First-principles data

With LDA, we obtain for the (110) surface of Rb2IrO2F4 (space group C2/m) (20.7 Å film) a total magnetic moment per atom of 0.11 Bohr magnetons per atom.